- rock-salt PbSe (Fm-3m): LDA longitudinal sound speed in the polycrystalline material 3.436 km s⁻¹, polycrystalline transverse sound velocity 1.942 km s⁻¹, Debye temperature (elastic) 213.2 K; vs experimental value: longitudinal speed of sound 3200 m/s (300 K, ultrasonic pulse-echo), transverse speed of sound 1760 m/s (NaCl type), Debye temperature 138 K (cubic, single crystal)
- HfNbCr₄ (F-43m): MACE-MPA-0 (machine-learned potential) longitudinal sound speed in the polycrystalline material 5.677 km s⁻¹, polycrystalline transverse sound velocity 2.754 km s⁻¹, Debye temperature (elastic) 377.3 K
- Mg2C (Fm-3m): PBEsol longitudinal sound speed in the polycrystalline material 9.072 km s⁻¹, polycrystalline transverse sound velocity 5.763 km s⁻¹, Debye temperature (elastic) 796.4 K
- PdGa (Pm-3m): PET-OMat-S (machine-learned potential) longitudinal sound speed in the polycrystalline material 4.142 km s⁻¹, polycrystalline transverse sound velocity 1.691 km s⁻¹, Debye temperature (elastic) 230.4 K
- B1 PbS: WC longitudinal sound speed in the polycrystalline material 3.752 km s⁻¹, polycrystalline transverse sound velocity 2.088 km s⁻¹, Debye temperature (elastic) 233.4 K; vs experimental value: longitudinal speed of sound 3.77 km/s (galena, mean value for mineral), transverse speed of sound 1900 m/s (300 K, ultrasonic pulse-echo), Debye temperature 227 K (200 K, calorimetric)
- rock-salt ZnO (Fm-3m): PET-OMat-S (machine-learned potential) longitudinal sound speed in the polycrystalline material 5.971 km s⁻¹, polycrystalline transverse sound velocity 2.928 km s⁻¹, Debye temperature (elastic) 451.1 K; vs experimental value: ZnO (P63mc): transverse speed of sound 2.84 km/s (293 K), Debye temperature 419 K (298 K, from elastic constants, sound velocities); ZnO (hexagonal, point group 6mm, P63mc): longitudinal speed of sound 6400 m/s (single crystal, extensional mode)
- CoNiPt₂ (Pmmm), 1 + 1 superlattice: PBEsol longitudinal sound speed in the polycrystalline material 5.017 km s⁻¹, polycrystalline transverse sound velocity 2.697 km s⁻¹, Debye temperature (elastic) 382.5 K
- FeIr₄ZnGa₂ (P4/mmm): LDA longitudinal sound speed in the polycrystalline material 5.007 km s⁻¹, polycrystalline transverse sound velocity 2.528 km s⁻¹, Debye temperature (elastic) 357.5 K
- BaCo₃Pb₂ (P6/mmm): HISS (remark: doubtful: the cell isn't fully relaxed) longitudinal sound speed in the polycrystalline material 2.753 km s⁻¹, polycrystalline transverse sound velocity 0.923 km s⁻¹, Debye temperature (elastic) 108.6 K
- Rh₃Sn (Pm-3m): PET-OMAD-S (machine-learned potential) longitudinal sound speed in the polycrystalline material 5.349 km s⁻¹, polycrystalline transverse sound velocity 2.767 km s⁻¹, Debye temperature (elastic) 375.0 K
- MnIr₂Co (P4/mmm): r2SCAN+rVV10 (remark: doubtful) longitudinal sound speed in the polycrystalline material 5.094 km s⁻¹, polycrystalline transverse sound velocity 2.895 km s⁻¹, Debye temperature (elastic) 406.0 K
- TiRhCu4 (F-43m): HSE06 longitudinal sound speed in the polycrystalline material 4.828 km s⁻¹, polycrystalline transverse sound velocity 1.811 km s⁻¹, Debye temperature (elastic) 262.4 K
- L21 TaCo₂Al: LDA (remark: doubtful) longitudinal sound speed in the polycrystalline material 5.265 km s⁻¹, polycrystalline transverse sound velocity 2.235 km s⁻¹, Debye temperature (elastic) 325.1 K
- rock-salt SrO: MACE-MPA-0+D3(BJ) (machine-learned potential) longitudinal sound speed in the polycrystalline material 5.868 km s⁻¹, polycrystalline transverse sound velocity 3.482 km s⁻¹, Debye temperature (elastic) 445.5 K; vs experimental value: longitudinal speed of sound 5.674 km/s (300 K, Hill average of single-crystal elastic constants), transverse speed of sound 3.49 km/s (240 K, Hill average of single-crystal elastic constants), Debye temperature 446 K (rock salt, calorimetric, from very high temperature heat capacity)
- MgO: PBEsol0 longitudinal sound speed in the polycrystalline material 9.980 km s⁻¹, polycrystalline transverse sound velocity 6.181 km s⁻¹, Debye temperature (elastic) 972.6 K; vs experimental value: longitudinal speed of sound 9.57 km/s, transverse speed of sound 6.046 km/s (rock salt, 298 K, Hill average of single-crystal elastic constants, ultrasonic pulse), Debye temperature 942 K (periclase, 298 K, from elastic constants, from room-temperature elastic data)
- NbIrNi₄ (F-43m): PET-OMat-S (machine-learned potential) longitudinal sound speed in the polycrystalline material 5.764 km s⁻¹, polycrystalline transverse sound velocity 3.125 km s⁻¹, Debye temperature (elastic) 449.8 K
- TiCr2 (Fd-3m): PET-OMat-S (machine-learned potential) longitudinal sound speed in the polycrystalline material 6.631 km s⁻¹, polycrystalline transverse sound velocity 3.135 km s⁻¹, Debye temperature (elastic) 442.0 K
- zinc-blende ScN: SevenNet-0 (machine-learned potential) longitudinal sound speed in the polycrystalline material 8.053 km s⁻¹, polycrystalline transverse sound velocity 3.868 km s⁻¹, Debye temperature (elastic) 528.7 K; vs experimental value: ScN (Fm-3m): Debye temperature 721 K
- rock-salt InP (Fm-3m): MACE-MPA-0 (machine-learned potential) longitudinal sound speed in the polycrystalline material 4.763 km s⁻¹, polycrystalline transverse sound velocity 2.526 km s⁻¹, Debye temperature (elastic) 304.2 K; vs experimental value: InP (F-43m): longitudinal speed of sound 4.99 km/s; InP (zincblende, F-43m): transverse speed of sound 3.1 km/s (300 K), Debye temperature 321 K (0 K)